| Compound | Symmetry | Method | Result | expt. |
|---|---|---|---|---|
| LiEuAlF6 | P2_1/c | r²SCAN | calculated electronic band gap 1.18 eV | - |
| alpha-quartz GeO2 | P3121 | HSE06 | calculated lowest direct bandgap 5.58 eV; density 4.11 g cm⁻³; formation energy with respect to competing phases 11 meV/atom | band gap = 6.6 eV (hexagonal, quartz type), density = 4.23 g/cm³ (hexagonal, 298 K) |
| K3CuCoO4 | P-1 | r²SCAN | maximum local moment m_max 2.88 μB; magnetization 0.00 T; energy advantage of parallel spin alignment over the best alternative arrangement -18 meV per magnetic atom | - |
| Ca2FeP2 | Ibam | r²SCAN | maximum local moment m_max 3.04 μB; magnetization 0.00 T; energy advantage of parallel spin alignment over the best alternative arrangement -28 meV per magnetic atom | - |
| Sr2OsO5 | C2/c | r²SCAN | E_f -2.22 eV per atom | - |
| LaRu5As3 | Cmcm | r²SCAN | cell volume per atom 17.1 Å3/atom | - |
| LiCuS | P4/nmm | r²SCAN | magnetic moment 0.00 Bohr magnetons per atom | - |
| Pr3Ni4Ge4 | Immm | PBE | cell volume per atom 19.1 Å3/atom | - |